Formula, System, Functional, Remark, Result
"CF4 on O-terminated TiN(111), with a full O layer occupying the next N layer's sites", 1.08 intact molecules per nm², r2SCAN+rVV10, an idealized termination, net QTAIM charge of the adsorbate -0.01 e; Φ(with adsorbate) − Φ(without adsorbate) -0.02 eV
Ru(0001) with adsorbed WF6 and no other surface species or termination layer, 0.99 intact molecules per nm², r2SCAN+rVV10, -, net QTAIM charge of the adsorbate -1.10 e; Φ(with adsorbate) − Φ(without adsorbate) 0.90 eV
MoO(ads) on β-Mo2N(001) (Mo/N-term.), -, rev-vdW-DF2, -, net atoms-in-molecules (AIM) charge of the adsorbate -0.42 e; work function shift on adsorption at 1 adsorbate per 1.08 nm² 0.08 eV; highest harmonic wavenumber of the adsorbate 683 cm-1
"atomic Cl adsorbed on bare Si0.5Ge0.5(100), with buckled dimers (p(2×2))", adsorbate loading of 0.82 per nm², r2SCAN+rVV10, one random arrangement of the alloy, "net QTAIM charge of the adsorbate -0.79 e; adsorption-induced change in vacuum level, ΔE_vac 0.13 eV; size of the Hirshfeld-partitioned spin moment on the adsorbed species 0.00 Bohr magnetons"
SiH2(NMe2)2 adsorbed on α-cristobalite SiO2(101) with 4.9 single silanols per nm², 0.61 intact molecules per nm², r2SCAN+rVV10, -, "net QTAIM charge of the adsorbate 0.12 e; adsorption-induced change in vacuum level, ΔE_vac -0.80 eV"
Al(CH3CH(CH2)CH3)3 adsorbed on Al-terminated θ-CuAl2(001) precovered with 15.9 Al per nm², lateral cell area: 1.83 nm², rev-vdW-DF2, the surface itself rearranges; a bond is so stretched that an adsorbate may be little more than its pieces; an adsorbed state may be short-lived, net atoms-in-molecules (AIM) charge of the adsorbate -0.49 e; change in surface work function after adsorption -0.28 eV; highest harmonic wavenumber of the adsorbate 2996 cm-1
"MoOCl4/hydroxylated anatase TiO2(001), terminal OH density 4.7 nm⁻²", 0.78 intact molecules per nm², r2SCAN+rVV10, the real surface's reconstruction is left out, "net QTAIM charge of the adsorbate -0.03 e; adsorption-induced change in vacuum level, ΔE_vac 0.32 eV"
"pyridine adsorbed on Si(110), with one H on each top Si atom", 0.80 intact molecules per nm², r2SCAN+rVV10, -, "net QTAIM charge of the adsorbate 0.00 e; adsorption-induced change in vacuum level, ΔE_vac -0.16 eV"
3-hexyne adsorbed on bare W(110), 0.88 intact molecules per nm², r2SCAN+rVV10, -, net QTAIM charge of the adsorbate -1.23 e; Φ(with adsorbate) − Φ(without adsorbate) -0.91 eV
"ZnEt2 adsorbed on GaN(0001), with OH on three in four of the top Ga atoms and H2O on the rest", 0.95 intact molecules per nm², r2SCAN+rVV10, "the slab has an unscreened polarization field; the surface is metastable, as it has a lower form", "net QTAIM charge of the adsorbate 0.04 e; adsorption-induced change in vacuum level, ΔE_vac 0.44 eV"
PCl3 adsorbed on the clean NiAl(110) surface, 1.08 intact molecules per nm², r2SCAN+rVV10, "at best metastable, as a reacted form is lower in r2SCAN+rVV10", net QTAIM charge of the adsorbate -0.20 e; Φ(with adsorbate) − Φ(without adsorbate) -0.09 eV
EtOH adsorbed on bare β-Ga2O3(010), 0.73 intact molecules per nm², r2SCAN+rVV10, "the surface is metastable, as it has a lower form", "net QTAIM charge of the adsorbate 0.05 e; adsorption-induced change in vacuum level, ΔE_vac -0.63 eV"